InSbSe3 (P3m1) | HSE06+D3 | volume per atom: 26.6 Å³ per atom
FrZnAs (P-6m2) | DFT-HSE06 | volume per atom: 32.2 Å³ per atom